Simulation summary

(110) cubic germanium monosulfide surface (Fm3̄m) by r²SCAN (remark: perhaps lowered by a distortion) → surface energy per unit area 0.12 J/m2
(010) ZnGaNOF₆ surface (Pnma) by r²SCAN+rVV10 (remark: perhaps lowered by a distortion) → surface energy per unit area 0.70 J/m2
(001) Ni₂GaO₄ surface (Pmma) by r²SCAN (remark: may be polar) → surface energy per unit area 1.21 J/m2
(102) Na₂Cd₃HfO₆ surface (Fddd) by r²SCAN → surface energy per unit area 0.91 J/m2